Simulation summary

Calculations on polar orthorhombic (Pca21) ZrO2 with Mg on 3.12% of the cation sites and compensating vacancies on 1.56% of the O sites ((111) film at +3% biaxial strain, one quasi-random Zr31MgO63 cell, lowest unconstrained path found for polarization reversal in 32 formula units) with r2SCAN+rVV10 (remark: not checked against measurements; the polar phase is strongly distorted) yield an activation barrier for ferroelectric switching of 12.9 meV per formula unit.
Calculations on L21 Au<sub>2</sub>ScAl (r2SCAN structure) with r2SCAN yield a ballistic-limit conductance per cross-sectional area, current crossing the (001) plane of 0.689 ×10¹⁵ S/m², a ballistic-limit conductance per cross-sectional area, current crossing the (110) plane of 0.717 ×10¹⁵ S/m² and a ballistic-limit conductance per cross-sectional area, current crossing the (111) plane of 0.764 ×10¹⁵ S/m².
With r2SCAN+rVV10, we obtain for CH<sub>4</sub> on hydroxyl-covered wurtzite ZnO (10-10) with μ1-OH, bridging OH and H<sub>2</sub>O densities of 3.0, 3.0 and 3.0 nm⁻², respectively (coverage 0.75 per nm², intact) (remark: not checked against measurements) an energy of adsorption, negative when adsorption is favorable of -0.22 eV.
Calculations on an inhibitor layer of aniline (bound by aniline → aniline*) on F-terminated amorphous HfO<sub>2</sub> (6.7 F nm⁻²) (1.19 nm² cell, 0.8 molecules per nm²) with transition-state theory on HSE06-D3(BJ)//r2SCAN+rVV10 (remark: r2SCAN+rVV10 missed its lab check on layers' densities and losses; one patch of a glass that a learned potential made; the slab has a lower form) yield a log10 of the rate constant for non-dissociative desorption in s⁻¹ at 150 °C of -0.3, a log10 of the rate constant for non-dissociative desorption in s⁻¹ at 250 °C of 3.1, a log10 of the rate constant for non-dissociative desorption in s⁻¹ at 350 °C of 5.4 and a log10 of the rate constant for non-dissociative desorption in s⁻¹ at 450 °C of 7.1.